Computed values

Within r2SCAN+rVV10, BiNa3Te6Tm2 [C2/m] is found to have a formation energy of -1.24 eV/atom.
Within r²SCAN, TbMoB4 [Pbam] is found to have a formation energy of -0.68 eV/atom.
CsK2BAs2 [C2/c] was studied in r2SCAN+rVV10, where its formation energy equals -0.50 eV/atom.
C3Mn2Mo4Zn3 [C2/c] was studied in r²SCAN, where its formation energy equals -0.03 eV/atom.
Within r²SCAN, NiP2RhSr [I-4m2] is found to have a formation energy of -0.92 eV/atom.
Al8Ca3Cu3 [C2/m] was studied in r²SCAN, where its formation energy equals -0.27 eV/atom.
C26H26Br2CuN6O2S2 [P-1] was studied in r2SCAN+rVV10, where its formation energy equals -0.14 eV/atom.
MgRh4Sc3 [R-3m] was studied in r²SCAN, where its formation energy equals -0.98 eV/atom.
C15H18N2O2S [P-1] was studied in r2SCAN+rVV10, where its formation energy equals -0.16 eV/atom.
Co3MnTi4 [P4/mmm] was studied in r²SCAN, where its formation energy equals -0.35 eV/atom.
FFr2I [P4/nmm] was studied in r2SCAN+rVV10, where its formation energy equals -2.27 eV/atom.
C9H3N3 [P21] was studied in r2SCAN+rVV10, where its formation energy equals 0.27 eV/atom.
C13H13IO4S [P-1] was studied in r2SCAN+rVV10, where its formation energy equals -0.22 eV/atom.
CuGa3Y [I-4m2] was studied in r²SCAN, where its formation energy equals -0.53 eV/atom.
Within r²SCAN, CoCu2Pd3 [P4/mmm] is found to have a formation energy of -0.06 eV/atom.
Within r2SCAN+rVV10, Dy3NpRb3S8 [R-3m] is found to have a formation energy of -2.11 eV/atom.